Calculated properties

When the reaction Ru(dmbd)(CO)3 → RuC9H10O3* (in which its C bonds to the surface's N; Ru(dmbd)(CO)3 = tricarbonyl(2,3-dimethylbutadiene)ruthenium) on bare cubic TaN(100), distorted (1.54 nm² cell) is calculated with r2SCAN+rVV10 (remark: a structure isn't fully relaxed; the ideal slab's distortion is peculiar to this cell), the d_TS(C–N) of the bond formed in the reaction is 1.87 Å and the TS imaginary frequency (lower bound) is 376 cm-1.